{"compound": "SrHfO3", "space_group": "Pnma", "system": "Mg substituting for Hf, 1 in 8", "method": "PBEsol", "total spin moment m_s of the cell [μB]": 2, "maximum local spin moment [μB]": 0.224}
{"compound": "HfSn2SiO8", "space_group": "I-4m2", "system": "V_Sn^0 (8-fold site), 48-atom cell", "method": "vdW-DF-cx", "remark": "doubtful", "total spin moment m_s of the cell [μB]": 0.282, "maximum local spin moment [μB]": 0.079}
{"compound": "Pd5SnSe2", "system": "Mn substituting for Pd (10-fold site) in a sheet, 1 in 20", "method": "r²SCAN+rVV10", "remark": "doubtful: the moment doesn't fit the electron count, so bands are partly filled on this k-mesh", "total spin moment m_s of the cell [μB]": 3.702, "maximum local spin moment [μB]": 3.957}
{"compound": "ordered Cd0.5Zn0.5S0.625Te0.375", "space_group": "P3m1", "system": "Br_S (site 5 of 5), 1 in 15", "method": "PBEsol", "remark": "doubtful", "total spin moment m_s of the cell [μB]": 0.326, "maximum local spin moment [μB]": 0.018}
{"compound": "Heusler FeCo2Ge", "space_group": "Fm-3m", "system": "Zn_Co, 1 in 16", "method": "rMS-RPBEl", "total spin moment m_s of the cell [μB]": 46.12, "maximum local spin moment [μB]": 3.055}
{"compound": "YAgOSe", "space_group": "R-3m", "system": "Cl_Se, 1 in 8", "method": "r²SCAN+rVV10", "remark": "doubtful: the moment doesn't fit the electron count, so bands are partly filled on this k-mesh", "total spin moment m_s of the cell [μB]": 0.706, "maximum local spin moment [μB]": 0.054}
{"compound": "RbMgBO3", "space_group": "P213", "system": "Li_i^0, 24-atom cell", "method": "r²SCAN+SOC", "total spin moment m_s of the cell [μB]": 0.997, "maximum local spin moment [μB]": 0.097, "maximum absolute local orbital moment [μB]": 0.000}
{"compound": "SrNi2As2O8", "space_group": "R-3", "system": "Cl_O (4-fold site), 1 in 32", "method": "LDA+U", "total spin moment m_s of the cell [μB]": 15, "maximum local spin moment [μB]": 1.704}
{"compound": "Ba2IrZnO6 (barium iridium zinc oxide)", "space_group": "Fm-3m", "system": "Cl_O, 1 in 18", "method": "r2SCAN", "remark": "not the ground state", "total spin moment m_s of the cell [μB]": 8, "maximum local spin moment [μB]": 1.296}
{"compound": "CaIrO3-type magnesium metagermanate", "system": "Ga_Mg, 1 in 6", "method": "r2SCAN", "total spin moment m_s of the cell [μB]": 0.926, "maximum local spin moment [μB]": 0.419}
{"compound": "Mg2Ni3O8 (magnesium nickel oxide)", "space_group": "C2/m", "system": "N_O (next to 1 Mg and 2 Ni), 1 in 16", "method": "PBEsol", "total spin moment m_s of the cell [μB]": 1, "maximum local spin moment [μB]": 0.618}
{"compound": "tetragonal calcium wolframate", "system": "Hf_Ca, 25% Hf", "method": "WC", "remark": "doubtful: the moment doesn't fit the electron count, so bands are partly filled on this k-mesh", "total spin moment m_s of the cell [μB]": 1.11, "maximum local spin moment [μB]": 0.717}
{"compound": "Rb2MoOBr5", "space_group": "I4mm", "system": "V substituting for Mo, 1 in 4", "method": "r2SCAN", "total spin moment m_s of the cell [μB]": 3, "maximum local spin moment [μB]": 0.477}
{"compound": "KGaCr2O8 (potassium gallium chromium oxide)", "space_group": "C2/m", "system": "K_i^0, 36-atom cell", "method": "PBEsol", "total spin moment m_s of the cell [μB]": 1}
{"compound": "In2AlPAs2", "space_group": "P3m1", "system": "neutral In-on-As antisite (site 2 of 4), 48-atom cell", "method": "HSE06", "remark": "doubtful", "total spin moment m_s of the cell [μB]": 0.500, "maximum local spin moment [μB]": 0.104}
{"compound": "Cu2InAlO4", "space_group": "C2/m", "system": "neutral Cu vacancy (site 1 of 3), 32-atom cell", "method": "r2SCAN", "total spin moment m_s of the cell [μB]": 1, "maximum local spin moment [μB]": 0.170}
{"compound": "beta-indium(II) selenide", "space_group": "P63/mmc", "system": "Ir_Se, 1 in 16", "method": "rVV10", "remark": "doubtful", "total spin moment m_s of the cell [μB]": 0.302, "maximum local spin moment [μB]": 0.064}
{"compound": "Y2Mo2O7 pyrochlore", "system": "Br_O (next to 4 Y), 1 in 28", "method": "HSE06", "total spin moment m_s of the cell [μB]": 17, "maximum local spin moment [μB]": 1.529}
{"compound": "InGa2Al3P6 (indium gallium aluminum phosphide)", "space_group": "P-4m2", "system": "Ga_i^0, 24-atom cell", "method": "LDA", "remark": "doubtful", "total spin moment m_s of the cell [μB]": 0.000, "maximum local spin moment [μB]": 0.000}
{"compound": "MgZrSi2O7", "space_group": "C2", "system": "H_i^0, 33-atom cell", "method": "MGGAC", "total spin moment m_s of the cell [μB]": 1, "maximum local spin moment [μB]": 0.687}
{"compound": "dimagnesium silicate", "space_group": "Fd-3m", "system": "Be_Si, 1 in 4", "method": "PBEsol", "total spin moment m_s of the cell [μB]": 2, "maximum local spin moment [μB]": 0.315}
{"compound": "Li2O", "space_group": "Fm-3m", "system": "Be substituting for Li, 1 in 32", "method": "TASK", "remark": "doubtful: the moment doesn't fit the electron count, so bands are partly filled on this k-mesh", "total spin moment m_s of the cell [μB]": 0.778, "maximum local spin moment [μB]": 0.013}
{"compound": "InGaAl4P6 (indium gallium aluminum phosphide)", "space_group": "P3m1", "system": "V_Al^0 (site 2 of 4), 36-atom cell", "method": "TASK", "total spin moment m_s of the cell [μB]": 3, "maximum local spin moment [μB]": 0.333}
{"compound": "Ruddlesden-Popper Ba2ZrO4", "space_group": "I4/mmm", "system": "Ta_Zr, 1 in 5", "method": "r2SCAN", "remark": "doubtful", "total spin moment m_s of the cell [μB]": 0.111, "maximum local spin moment [μB]": 0.025}
{"compound": "hexagonal cadmium(II) telluride", "system": "Fe_Cd, 1 in 18", "method": "r²SCAN+rVV10", "total spin moment m_s of the cell [μB]": 4, "maximum local spin moment [μB]": 3.445}
{"compound": "CaMgSbI", "system": "Bi substituting for Ca in a sheet, 1 in 8", "method": "LDA", "remark": "doubtful", "total spin moment m_s of the cell [μB]": 0.461, "maximum local spin moment [μB]": 0.090}
{"compound": "caesium tetrachloroferrate(III)", "space_group": "Pnma", "system": "Li_i^0, 24-atom cell", "method": "WC", "total spin moment m_s of the cell [μB]": 19, "maximum local spin moment [μB]": 3.649}
{"compound": "copper(I) tetracyanoborate", "space_group": "P-43m", "system": "Al_Cu, 1 in 4", "method": "PBEsol+D3(BJ)", "total spin moment m_s of the cell [μB]": 1.999, "maximum local spin moment [μB]": 0.137}
{"compound": "SrBiNO5", "space_group": "P1", "system": "Sn_Bi, 1 in 4", "method": "vdW-DF2", "total spin moment m_s of the cell [μB]": 1, "maximum local spin moment [μB]": 0.284}
{"compound": "Ta2VO6 (tantalum vanadium oxide)", "space_group": "C2/m", "system": "F_O (next to 1 Ta), 1 in 24", "method": "LDA", "total spin moment m_s of the cell [μB]": 13, "maximum local spin moment [μB]": 2.685}
{"compound": "CsAgTeS3", "space_group": "P21/c", "system": "Sb_S (site 3 of 3), 1 in 12", "method": "r2SCAN", "total spin moment m_s of the cell [μB]": 1, "maximum local spin moment [μB]": 0.312}
{"compound": "Ga2SiO5", "space_group": "Cmcm", "system": "Ni_Ga, 12.5% Ni", "method": "PBEsol", "total spin moment m_s of the cell [μB]": 1, "maximum local spin moment [μB]": 0.700}